Calculated properties

[DFT-r2SCAN] BiNi4Sb2Sn in Pmm2, #25, m/n superlattice, m = 2, n = 2: average distance between Bi and its 7 nearest neighbours = 2.784 angstrom